First-principles data

With r²SCANh, we obtain for NaBaCeSbO6 (space group F-43m, No. 216) a calculated lowest direct bandgap of 3.424 eV. Calculations on a sheet of SnSSe with GGA-PBEsol yield a unit-cell edge length a of 3.722 angstrom, a b-axis lattice constant of 6.434 angstrom, a mean NN distance of 2.612 angstrom and a thickness excluding van der Waals radii of 3.218 angstrom. With HSE06@PBE, we obtain for orthorhombic NaOH (+4.5% equibiaxial strain in (001)) a calculated bandgap of 4.48 eV. With GGA-PBE, we obtain for Ni3In2S2 (space group R-3m, No. 166) (uniaxially strained by -1.5% along [0001]) a density of states within about 0.2 eV of the Fermi energy of 0.477 states/eV per atom, an elastic strain energy of 1.295 meV/atom and a uniaxial stress (tension positive) of -1.639 GPa. With PBE+D3(BJ), we obtain for 1T-PtSe2 (space group P-3m1, No. 164) (-3% [1-100] uniaxial strain, lateral dimensions fixed) a lowest zone-center optical phonon frequency (negative if imaginary) of 159.2 cm⁻¹. With GGA-PBE, we obtain for BaAl2 (space group P4/nmm) (remark: without LO-TO splitting) a top zone-centre optical mode of 279 cm⁻¹. With LDA, we obtain for Cd3HgSTe3 (space group R3m, No. 160) a unit-cell edge length a of 8.840 angstrom, a lattice parameter c of 10.76 angstrom, a crystallographic density Dx of 6.516 g/cm³ and a mean NN distance of 2.621 angstrom. Calculations on Sc2Ge2Te5 (space group P-3m1, No. 164) (+2.4% [11-20] uniaxial strain, lateral dimensions fixed) with rev-vdW-DF2 yield an elastic strain energy of 3.661 meV/atom and a uniaxial stress (tension positive) of 1.730 GPa. Calculations on Rb2K2Se3S3 (space group Cm, No. 8) with PET-MAD-S 1.6 (machine-learned potential) yield a Voigt–Reuss–Hill shear modulus of 8.67 GPa, a Hill Young's modulus EH of 22.08 GPa, a ν_VRH of 0.273, an aggregate compressional wave velocity VP of 2.991 km/s, a polycrystalline transverse sound velocity of 1.671 km/s and a Debye temperature ΘD from the average sound velocity of 176.1 K. Calculations on a freestanding sheet of Zr3SSe3Te2 with r²SCAN yield a calculated bandgap of 0.32 eV. Calculations on AlZrN2 (space group R-3m, No. 166) (in the AlMoN2 lattice) with GGA-PBEsol yield a mean NN distance of 2.033 angstrom and a ⟨d⟩ from the Zr site to its 6 NNs of 2.205 angstrom. With PET-OMat-S (machine-learned potential), we obtain for SbVSe4 (space group P-6m2, No. 187) (remark: doubtful: it includes the strain energy of another functional's geometry) a formation energy from the elements of -0.24 eV/atom. Calculations on Ni2AgSn (space group Fm-3m, No. 225) with GGA-PBE yield a crystallographic density Dx of 9.655 g/cm³, a mean NN distance of 2.678 angstrom, a unit-cell edge length a of 6.185 angstrom and a ⟨d⟩ from the Ag site to its 8 NNs of 2.678 angstrom. With vdW-DF2, we obtain for 1T-HfSe2 (biaxially strained by +1% in the (0001) plane, cell otherwise fixed) (remark: without LO-TO splitting) a top zone-centre optical mode of 191 cm⁻¹. Calculations on PtSnWSe6 (space group P3m1, No. 156) (at 0.5 gigapascals) with r²SCAN+rVV10 yield a density of states within about 0.2 eV of the Fermi energy of 0.179 states/eV per atom. Calculations on Hf3Ti2N5 (space group R-3m) (-2.4% biaxial strain in the (0001) plane, other dimensions held) with GGA-PBE yield a density of states within about 0.2 eV of the Fermi energy of 0.378 states/eV per atom and an average of the two in-plane principal stresses (tension taken as positive) of -16.29 GPa. Calculations on Mg2Cd4S3Se3 (space group P3m1, No. 156) (at 2 gigapascals) with WC yield a direction-averaged hole mass mh (harmonic mean) of 0.374 mₑ. Calculations on BaSrTi2O6 (space group Amm2, No. 38) with GGA-PBEsol yield a calculated bandgap of 2.02 eV. When Ba0.5Sr0.5TiO3 (alloy, Pm-3m) is measured, the optical gap is 3.05 eV (film, spin-coated at 5500 rpm on Si(100), annealed 850 C, reflectance Tauc plot). Calculations on ScAlN2 (space group R-3m, No. 166) with GGA-PBE yield a crystallographic density Dx of 4.158 g/cm³, a mean NN distance of 2.137 angstrom, a unit-cell edge length a of 3.047 angstrom, a lattice parameter c of 29.78 angstrom and a ⟨d⟩ from the Al site to its 6 NNs of 2.102 angstrom. Calculations on RuSn2 (space group P4_2/mnm, No. 136) with PET-MAD-S 1.6+D3(BJ) (machine-learned potential) yield a lowest zone-center optical phonon frequency (negative if imaginary) of 37.01 cm⁻¹. With MACE-MPA-0 (machine-learned potential), we obtain for Ag2Ga2SeTe3 (space group Fmm2, No. 42) a volume of 26.2 Å³ per atom. Calculations on AuTe2I (space group Pmma, No. 51) (uniaxially strained by -0.8% along [010]) with PET-OMat-S (machine-learned potential) yield an elastic strain energy of 0.484 meV/atom and a uniaxial stress (tension positive) of -0.592 GPa. Calculations on Li2FeO3 (space group Cmc21) with GGA-PBEsol yield a calculated lowest direct bandgap of 0.278 eV. Calculations on Zn2SSe (space group P-4m2) with Stillinger-Weber (force field) yield a volume of 21.5 Å³ per atom.